Calculated properties

transition-state theory on r2SCAN+rVV10 predicts that the reaction O-[C4H12NSi]* + MoCl5 → O-MoCl4* + [C4H12NSi]Cl at a full inhibitor layer of bis(dimethylamino)dimethylsilane (bound by SiMe2(NMe2)2 + H* → SiC4H12N* + C2H7N; 1.7 per nm²), less one molecule per cell, on a-HfO2 with an OH site density of 6.7 sites/nm² (in-plane cell area 1.19 nm², pressure of the gas 10 Pa) (remark: not checked against measurements; its electronic state is in doubt; one patch of a glass that a learned potential made; with estimated vibrations) has a log10 A (s⁻¹), reaction from the adsorbed state, 400 °C of 13.2 and a log k (base 10, k in s⁻¹) for the surface reaction from the adsorbed state at 400 °C of 7.0.
transition-state theory on r2SCAN+rVV10 predicts that the reaction Hf(NMe2)4 → C8H23HfN4* + H* (by C-H scission; Hf(NMe2)4 = tetrakis(dimethylamido)hafnium) at a full inhibitor layer of phenylphosphonic acid (bound by PhPO3H2 → PC6H6O3* + ½ H2; 2.0 per nm²) on pristine W(110) (in-plane cell area 1.48 nm², pressure of the gas 10 Pa) (remark: not checked against measurements; an unconfirmed saddle; other bonds change too; the true top may be higher; with estimated vibrations) has a log10 A (s⁻¹), reaction from the adsorbed state, 250 °C of 8.5 and a log k (base 10, k in s⁻¹) for the surface reaction from the adsorbed state at 250 °C of 11.1.
transition-state theory on r2SCAN+rVV10 predicts that the reaction [C4H9S]* + MoCl5 → Cl* + [C4H9S]MoCl4 at a full inhibitor layer of butanethiol (bound by BuSH + NH2* → C4H9S* + NH3; 3.4 per nm²), less one molecule per cell, on NH2/H-terminated Si(100)-(2×1) (one of each per dimer, all NH2 on the same side of the dimer row) (in-plane cell area 1.18 nm², pressure of the gas 10 Pa) (remark: not checked against measurements; an unconfirmed saddle; with estimated vibrations) has a log10 A (s⁻¹), reaction from the adsorbed state, 400 °C of 13.2 and a log k (base 10, k in s⁻¹) for the surface reaction from the adsorbed state at 400 °C of 4.7.
transition-state theory on r2SCAN+rVV10 gives the reaction MoO2Cl2 → MoO2Cl* + Cl* at a full inhibitor layer of 1-octanethiol (bound by OctSH → C8H17S* + ½ H2; 5.9 per nm²) on pristine Mo(110) (in-plane cell area 1.54 nm², pressure of the gas 10 Pa) (remark: not checked against measurements; from a constrained structure, not a true saddle; the inhibitors move aside, over an unknown barrier; the rate leaves out the wait in a deeper state, so may be far too fast; the top may be a constrained point on the way into the layer; with estimated vibrations) a log10 A (s⁻¹), reaction from the adsorbed state, 400 °C of 12.2.
transition-state theory on r2SCAN+rVV10 gives the reaction Hf(NMe2)4 → Hf(NMe2)3* + NMe2* (Hf(NMe2)4 = tetrakis(dimethylamido)hafnium) at a full inhibitor layer of butyltrihydroxysilane (bound by Si(nBu)(OH)3 → SiC4H11O3* + ½ H2; 5.1 per nm²) on pristine Ru(0001) (in-plane cell area 1.57 nm², pressure of the gas 10 Pa) (remark: not checked against measurements; a surface atom is drawn up, over an unknown barrier; from a constrained structure, not a true saddle; includes a rearrangement of the surface; the inhibitors move aside, over an unknown barrier; with estimated vibrations) a log10 A (s⁻¹), reaction from the adsorbed state, 250 °C of 8.6 and a log k (base 10, k in s⁻¹) for the surface reaction from the adsorbed state at 250 °C of -53.6.
transition-state theory on r2SCAN+rVV10 gives the reaction [C2H3O2]* + MoO2Cl2 → Cl* + [C2H3O2]MoO2Cl* at a full inhibitor layer of acetic acid (bound by AcOH + OH* → C2H3O2* + H2O; 4.1 per nm²), less one molecule per cell, on model native oxide of Mo: a-MoO3, 4.1 OH nm⁻² (in-plane cell area 1.46 nm², pressure of the gas 10 Pa) (remark: not checked against measurements; a structure isn't fully relaxed; from a constrained structure, not a true saddle; one patch of a glass that a learned potential made; the reference layer relaxed to a lower form; with estimated vibrations) a log10 A (s⁻¹), reaction from the adsorbed state, 400 °C of 13.2 and a log k (base 10, k in s⁻¹) for the surface reaction from the adsorbed state at 400 °C of 8.0.
transition-state theory on r2SCAN+rVV10 gives the reaction [C4H7O2]* + Hf(NMe2)4 → NMe2* + [C4H7O2]Hf(NMe2)3* (Hf(NMe2)4 = tetrakis(dimethylamido)hafnium) at a full inhibitor layer of butanoic acid (bound by nPrCOOH → C4H7O2* + ½ H2; 6.1 per nm²), less one molecule per cell, on pristine Cu(111) (in-plane cell area 1.48 nm², pressure of the gas 10 Pa) (remark: not checked against measurements; with estimated vibrations) a log10 A (s⁻¹), reaction from the adsorbed state, 250 °C of 9.9 and a log k (base 10, k in s⁻¹) for the surface reaction from the adsorbed state at 250 °C of -13.3.
transition-state theory on r2SCAN+rVV10 predicts that the reaction Hf(MeCp)2Me2 → Hf(MeCp)2Me* + Me* (Hf(MeCp)2Me2 = dimethylbis(methylcyclopentadienyl)hafnium) on pristine Co(0001) (in-plane cell area 1.47 nm², pressure of the gas 10 Pa) (remark: this method missed its lab check on sticking probabilities; a higher saddle may lie on the way; the saddle may be that of another motion) has a log10 A (s⁻¹), reaction from the adsorbed state, 250 °C of 13.3.